intermetallic PrNiZn (#189)
functional: DFT (r2SCAN)
energy of formation: -0.33 eV/atom